Calculated properties

At the HSE06 (relaxed in HSE06) level, vacant O site in amorphous InGaZnO4 (270 K/ps quench) (remark: a learned potential made the glass; not checked against measurements) shows a spread (σ) between samples of the long-range migration energy barrier from the most stable site, charge +2 of 0.29 eV.